Calculated properties

According to DFT-PBEsol, titanium niobium fluoride (TiNbF6) (space group Fm-3m) has a shear modulus (Hill average) of 33.52 GPa, a Young's modulus (Hill average) of 91.01 GPa, an elastic constant C11 of 246.8 GPa, an elastic constant C12 of 36.28 GPa, an elastic constant C44 of 11.58 GPa and a largest spin moment on one atom of 1.085 μB.
At the DFT-PBEsol level, intermetallic LiTaIrGa (space group F-43m) shows an electron effective mass of 0.36 m_e.
At the DFT-HSE06 level, thiogallate-type Al2CdSe4 shows a lowest optical phonon at the zone centre (negative if imaginary) of 66.67 cm⁻¹.
At the DFT-HSE06 level, intermetallic CaHf2Ir2 (space group I4/mmm) shows a bulk modulus of 130 GPa.